1. Cd3PbSn2S6 (Pm): DFT-r2SCAN (remark: doubtful: the cell and its end members may not have kept one structure) alloy formation enthalpy from the Pmmn parent compounds Pb2SnS3 and Cd2SnS3 4.203 meV/atom